DFT (r2SCAN) gives a Co$_\text{Sc}$ center in bixbyite Sc$_{2}$O$_{3}$ (site 8a, first coordination shell 6 × O, average site–O distance 2.12 Å) (remark: this charge state isn't settled) a cobalt Bader net charge at a total defect charge of 0 of 1.50 e.